A neutral Au-on-Sb antisite (site 3 of 3) in Au5Sb3 (Pmm2) (32-atom cell, Au-rich) was studied in PET-MAD-S 1.6 (machine-learned potential), where its defect formation energy equals 0.42 eV.

Lead incorporated on the vanadium sublattice (Pb_V) (site 1 of 2) in Cs₂NaVF₆ (cesium sodium vanadium fluoride) (#166) (1-in-4 replacement) was studied in DFT (r2SCAN), where its net spin moment of the cell equals 5 μB and its largest spin moment on one atom equals 1.599 μB.

Hafnium incorporated on the zirconium sublattice (Hf_Zr) (site 3 of 5) in ScZr₁₂Zn₃ intermetallic (#123) (1-in-24 replacement) was studied in DFT-PBEsol, where its density of states within about 0.4 eV of the Fermi level equals 1.026 states/eV per atom.

Within hybrid DFT (HSE06), Cu substituting for Ni in Ca4Ni (R-3m) (1 in 7) is found to have a density of states within about 0.4 eV of the Fermi level of 0.607 states/eV per atom.

Ti₃Ir intermetallic (#71) was studied in DFT (r2SCAN), where its energy of formation equals -0.62 eV/atom.

A (001) slab of europium orthovanadate (EuVO₄) (film thickness ~11 Å) was studied in hybrid DFT (HSE06), where its electron affinity equals 5.42 eV.

Within DFT-PBEsol, Ge3Si2 (I41/amd) is found to have a volume of 21.6 Å³/atom.

Within DFT (r2SCAN), lead incorporated on the gallium sublattice (Pb_Ga) in spinel zinc gallate (#227) (1-in-8 replacement) is found to have a lattice constant a of 8.471 Å, a mean distance from the doped site to its 6 nearest neighbours of 2.258 Å and a change in volume per atom of 5.183 %.